Computed values

| Crystal | Symmetry | Case | Functional | Remark | Highest-frequency Γ mode without LO–TO splitting [cm-1] |
|---|---|---|---|---|---|
| MnF2Cl2 | #13 | at 4.5 GPa | rVV10 | without LO-TO splitting | 555 |